First-principles data

r²SCAN run on TiW (Pmmn) finished: ε2 at 3 eV excluding the intraband (Drude) term = 18, ε2 at 5 eV excluding the intraband (Drude) term = 18
r²SCAN run on Sc3MgHf2 (P4/mmm) finished: ε2 at 3 eV excluding the intraband (Drude) term = 10, ε2 at 5 eV excluding the intraband (Drude) term = 6.3
r²SCAN run on orthorhombic Sr4RhZn3 (#25) finished: ε2 at 0.5 eV excluding the intraband (Drude) term = 62, ε2 at 0.75 eV excluding the intraband (Drude) term = 40, ε2 at 1 eV excluding the intraband (Drude) term = 30, ε2 at 1.25 eV excluding the intraband (Drude) term = 18, ε2 at 1.5 eV excluding the intraband (Drude) term = 12, ε2 at 2 eV excluding the intraband (Drude) term = 11
r²SCAN run on monoclinic TaMo5 (#12) finished: ε2 at 3 eV excluding the intraband (Drude) term = 24, ε2 at 5 eV excluding the intraband (Drude) term = 20
r²SCAN run on orthorhombic YCu (#63) finished: ε2 at 3 eV excluding the intraband (Drude) term = 6.1, ε2 at 5 eV excluding the intraband (Drude) term = 5.0
r²SCAN run on monoclinic Ca4Pd3 (#12) finished: ε2 at 0.5 eV excluding the intraband (Drude) term = 53, ε2 at 0.75 eV excluding the intraband (Drude) term = 25, ε2 at 1 eV excluding the intraband (Drude) term = 18, ε2 at 1.25 eV excluding the intraband (Drude) term = 16, ε2 at 1.5 eV excluding the intraband (Drude) term = 14, ε2 at 2 eV excluding the intraband (Drude) term = 6.5
r²SCAN run on hexagonal Zr7Ni3 (#186) finished: ε2 at 3 eV excluding the intraband (Drude) term = 14, ε2 at 5 eV excluding the intraband (Drude) term = 8.9
r²SCAN run on Rh2HfIn (Fm-3m) finished: ε2 at 3 eV excluding the intraband (Drude) term = 15, ε2 at 5 eV excluding the intraband (Drude) term = 14
r²SCAN run on tetragonal Rh2Pt3Cu (#123) finished: ε2 at 0.5 eV excluding the intraband (Drude) term = 213, ε2 at 0.75 eV excluding the intraband (Drude) term = 128, ε2 at 1 eV excluding the intraband (Drude) term = 67, ε2 at 1.25 eV excluding the intraband (Drude) term = 46, ε2 at 1.5 eV excluding the intraband (Drude) term = 34, ε2 at 2 eV excluding the intraband (Drude) term = 24
r²SCAN run on tetragonal Mn5Ga2Si (#139) finished: ε2 at 3 eV excluding the intraband (Drude) term = 14, ε2 at 5 eV excluding the intraband (Drude) term = 12
r²SCAN run on Ni8Al2P (Immm) finished: ε2 at 3 eV excluding the intraband (Drude) term = 9.4, ε2 at 5 eV excluding the intraband (Drude) term = 7.0
r²SCAN run on tetragonal Ba2AgGa4Al3 (#115) finished: ε2 at 0.5 eV excluding the intraband (Drude) term = 53, ε2 at 0.75 eV excluding the intraband (Drude) term = 35, ε2 at 1 eV excluding the intraband (Drude) term = 28, ε2 at 1.25 eV excluding the intraband (Drude) term = 19, ε2 at 1.5 eV excluding the intraband (Drude) term = 21, ε2 at 2 eV excluding the intraband (Drude) term = 22